Crystal	Case	Theory	Remark	d_min(Co–Co) [Å]	Largest bonded Co–Co distance [Å]	Co(surface)-C(adsorbate) bond distance [Å]
pristine cobalt (0001) substrate	surface Co atom (bonded to 9 Co, and to C of the adsorbate; 0.2 Å above the adsorbate-free surface's top heavy atom; one of 2 alike) beside intact adsorbed Mo(CO)6, coverage 1.19 per nm²	r2SCAN+rVV10	at best metastable, as a reacted form is lower	2.45	2.54	1.91